DFT results

At the SevenNet-0 (machine-learned potential) level, In2GaAlSe6 (P-6m2) shows a bulk modulus B0 of 54 GPa.

According to GGA-PBE, ScCu₂InO₄ (P3̄m1, no. 164) has a bulk modulus B0 of 128 GPa.

According to GGA-PBE, Al₃SbPAs (P3m1, no. 156) has a bulk modulus B0 of 63 GPa.

At the MACE-MPA-0 (machine-learned potential) level, Ce₂CoO₄ (I4/mmm, no. 139) shows a bulk modulus B0 of 136 GPa.

At the PET-OMat-S (machine-learned potential) level, TiTaNbCo₉ (P4mm, no. 99) shows a bulk modulus B0 of 208 GPa.

At the PET-OMAD-S (machine-learned potential) level, Ge₃Sn (P4̄m2, no. 115) shows a bulk modulus B0 of 55 GPa.

According to MACE-MPA-0 (machine-learned potential), GaNO₄ (P3₁21, no. 152) has a bulk modulus B0 of 71 GPa.

According to GGA-PBE, Ga₂AlN₃ (P3m1, no. 156) has a bulk modulus B0 of 180 GPa.

At the GGA-PBEsol level, CdZn₃S₄ (P4̄3m, no. 215) (in the unit cell of CdZn₃Se₄) shows a bulk modulus B0 of 36 GPa.

According to SevenNet-0 (machine-learned potential), ScAs (Fm3̄m, no. 225) (in the unit cell of YAs) has a bulk modulus B0 of 30 GPa.

According to SevenNet-l3i5 (machine-learned potential), HfWN₂ (P3̄m1, no. 164) has a bulk modulus B0 of 324 GPa.

According to r²SCAN, Ni (Fm3̄m, no. 225) has a bulk modulus B0 of 220 GPa. As measured, it has a bulk modulus of 177.3 GPa (soft).

According to PET-OMat-S (machine-learned potential), WOs₂Al (Fm3̄m, no. 225) has a bulk modulus B0 of 276 GPa.

At the PET-OMat-S (machine-learned potential) level, FeCuSi₄ (R3̄m, no. 166) shows a bulk modulus B0 of 135 GPa.

According to rev-vdW-DF2, GeSSe (P3m1, no. 156) has a bulk modulus B0 of 39 GPa.

At the rSCAN level, zinc-blende GaP (F-43m) shows a bulk modulus B0 of 92 GPa. In the lab, GaP (F-43m) shows a bulk modulus of 88.3 GPa.